Calculated properties

1. wurtzite GaN co-doped with Zn (16.7% of cation sites) and Hf (16.7% of cation sites), Ga32Zn8Hf8N48 SQS (one configuration), (0001) film strained biaxially by 0%, homogeneous +P to -P or reverse switching through the layered hexagonal structure: r2SCAN (remark: the same calculation in r2SCAN+rVV10 missed its lab check; real films switch at far lower fields) intrinsic coercive field for forward switching, from the steepest slope of the energy path 30.5 MV/cm, intrinsic coercive field for backward switching, from the steepest slope of the energy path 31.0 MV/cm
2. N/F anion-codoped Pca21 ZrO2, N on 1.56% and F on 1.56% of the anion sublattice, Zr32O62NF cell at zero stress, coherent polarization reversal via the tetragonal structure: LDA (remark: the same calculation in r2SCAN+rVV10 missed its lab check; real films switch at far lower fields) intrinsic coercive field for forward switching, from the steepest slope of the energy path 11.0 MV/cm, intrinsic coercive field for backward switching, from the steepest slope of the energy path 10.4 MV/cm